## Ca5Al6O14 (Cmc21)
r2SCAN results
maximum TSM electromechanical coupling k²: 1.2 %
maximum effective transverse piezoelectric coefficient e31,f: 0.24 C m⁻²
maximum piezoelectric energy-harvesting figure of merit (FOM): 0.7 GPa

## Ag2HgSiTeS3 (Cm)
r2SCAN+rVV10 and r2SCAN results
maximum TSM electromechanical coupling k²: 8.8 %
maximum effective transverse piezoelectric coefficient e31,f: 0.67 C m⁻²
maximum piezoelectric energy-harvesting figure of merit (FOM): 3.1 GPa

## Na₂O₂ (#189)
r2SCAN results
maximum TSM electromechanical coupling k²: 1.9 %
maximum effective transverse piezoelectric coefficient e31,f: 0.23 C m⁻²
maximum piezoelectric energy-harvesting figure of merit (FOM): 1.2 GPa

## TaV2MoO6 (R3)
r2SCAN+U and HSE06 results
maximum TSM electromechanical coupling k²: 2.7 %
maximum effective transverse piezoelectric coefficient e31,f: 0.75 C m⁻²
maximum piezoelectric energy-harvesting figure of merit (FOM): 4.2 GPa

## GaInZnSe₂S₂ (#1)
r2SCAN results
maximum TSM electromechanical coupling k²: 1.6 %
maximum effective transverse piezoelectric coefficient e31,f: 0.21 C m⁻²
maximum piezoelectric energy-harvesting figure of merit (FOM): 0.5 GPa

## CaSrNF (#160)
r2SCAN results
maximum TSM electromechanical coupling k²: 3.7 %
maximum effective transverse piezoelectric coefficient e31,f: 0.63 C m⁻²
maximum piezoelectric energy-harvesting figure of merit (FOM): 2.3 GPa

## AlZnON (#29)
r2SCAN results
maximum TSM electromechanical coupling k²: 6.5 %
maximum effective transverse piezoelectric coefficient e31,f: 1.07 C m⁻²
maximum piezoelectric energy-harvesting figure of merit (FOM): 12.4 GPa

## hexagonal InMnO₃ (#185)
r2SCAN+U and HSE06 results
maximum TSM electromechanical coupling k²: 0.7 %
maximum effective transverse piezoelectric coefficient e31,f: 0.37 C m⁻²
maximum piezoelectric energy-harvesting figure of merit (FOM): 0.92 GPa

## GaInTe₃ (#9)
r2SCAN+rVV10 and r2SCAN results
maximum TSM electromechanical coupling k²: 1.0 %
maximum effective transverse piezoelectric coefficient e31,f: 0.20 C m⁻²
maximum piezoelectric energy-harvesting figure of merit (FOM): 0.35 GPa

## SnMnAg₂S₄ (#82)
r2SCAN and HSE06 results
maximum TSM electromechanical coupling k²: 7.6 %
maximum effective transverse piezoelectric coefficient e31,f: 0.39 C m⁻²
maximum piezoelectric energy-harvesting figure of merit (FOM): 2.0 GPa

## Nb4Co5As5 (I-4)
r2SCAN results
maximum TSM electromechanical coupling k²: 0.3 %
maximum effective transverse piezoelectric coefficient e31,f: 0.27 C m⁻²
maximum piezoelectric energy-harvesting figure of merit (FOM): 0.29 GPa

## Ca2MgAsP (Cmc21)
r2SCAN results
maximum TSM electromechanical coupling k²: 2.1 %
maximum effective transverse piezoelectric coefficient e31,f: 0.42 C m⁻²
maximum piezoelectric energy-harvesting figure of merit (FOM): 1.4 GPa

## Mg₃TeSe₂ (#9)
r2SCAN+rVV10 and r2SCAN results
maximum TSM electromechanical coupling k²: 3.2 %
maximum effective transverse piezoelectric coefficient e31,f: 0.22 C m⁻²
maximum piezoelectric energy-harvesting figure of merit (FOM): 0.8 GPa

## AgCu2VSe4 (P-42m)
r2SCAN results
maximum TSM electromechanical coupling k²: 1.3 %
maximum effective transverse piezoelectric coefficient e31,f: 0.16 C m⁻²
maximum piezoelectric energy-harvesting figure of merit (FOM): 0.39 GPa

## CuYS₂ (#19)
r2SCAN results
maximum TSM electromechanical coupling k²: 0.5 %
maximum effective transverse piezoelectric coefficient e31,f: 0.29 C m⁻²
maximum piezoelectric energy-harvesting figure of merit (FOM): 0.55 GPa

## WCoLaNaO₆ (#4)
r2SCAN+U and HSE06 results
maximum TSM electromechanical coupling k²: 1.3 %
maximum effective transverse piezoelectric coefficient e31,f: 0.38 C m⁻²
maximum piezoelectric energy-harvesting figure of merit (FOM): 0.68 GPa